Calculated properties

At the MS1 level, a two-dimensional (2D) nanosheet of InSb₅Se₄Te₅ (remark: doubtful) shows an EA of 4.4 eV.
According to HSE06, PdAu4Ag3 [I4/mmm] has a density of states N(E) averaged over approximately EF ± 0.2 eV of 0.260 states/eV per atom.
At the LDA level, a (112̄0)-oriented rhombohedral AlCu₂PtSc₄ surface [R3̄m] (11.5 Å thick) shows a density of states N(E) averaged over approximately EF ± 0.2 eV of 0.842 states/eV per atom.
At the HSE06 level, Nb substituting for Hf in Hf4Ru7Ge6 [Im-3m] (1 in 8) shows a density of states N(E) averaged over approximately EF ± 0.4 eV of 0.347 states/eV per atom.
At the HSE06 level, Ga4Al6P5Sb5 [Cm] shows a cell length a of 33.64 Å, a b-axis length of 4.117 Å, a c-axis length of 7.122 Å and a β (conventional cell) of 94.07 deg.
According to PBEsol, a neutral Hᵢ center in tetragonal ZnRh₂LaSi [P4/nmm] (30-atom supercell, referenced to the pure elements) has an E_form of 0.0 eV.
According to PBEsol, Pd3Sn [R-3m] has a theoretical energy band gap of 0.0 eV.
At the PBEsol level, a neutral Ni_Rh center (site 2 of 3) in trigonal Al₆NiRh₃ [P3m1] (30-atom supercell, referenced to the pure elements) shows an E_form of 0.5 eV.
According to r2SCAN, a neutral Sn_Pd center in tetragonal SnCuPd [I4/mmm] (30-atom supercell) has a mean radial shift ⟨Δr⟩ of the defect's first neighbours (negative if inward) of 0.140 Å and a max. displacement of host atoms of 0.213 Å.
According to HSE06+D3(BJ), BiSbAs2Se2 [C2/m] has a theoretical energy band gap of 0.0 eV.
At the HSE06 level, rhombohedral Ag₂AuCa₄ [R3̄m] shows a density of states N(E) averaged over approximately EF ± 0.4 eV of 0.580 states/eV per atom.
At the PBEsol level, a La_Hf center (8-fold site) in hexagonal Hf₅Ge₃ [P6₃/mcm] (1 out of 20) (remark: doubtful) shows a substitution energy of 2.1 eV.
At the r2SCAN level, monoclinic BiCdZnNaKSb [Cm] shows an average distance from Zn to its 7 nearest neighbors of 3.157 Å.
According to r2SCAN, a neutral Ca vacancy (site 2 of 3) in Ca6Ge2O [P21/c] (36-atom cell) has a theoretical largest gap near EF of 0.605 eV.
At the vdW-DF-cx level, a Sr_La center in tetragonal In₅CoLa [P4/mmm] (1 out of 4) shows a density of states N(E) averaged over approximately EF ± 0.4 eV of 0.476 states/eV per atom.
According to PBEsol+DMFT, an In_V center in trigonal VHfS₄ [P3̄m1] (1 out of 6) (remark: doubtful: the cells may differ in a second way, such as a distortion that only some of them made, so their differences needn't come from the stated change) has a largest persistent d-electron local moment in the paramagnet of 1.204 μ_B and a highest instantaneous on-site magnetic moment of the d electrons of 2.021 μ_B.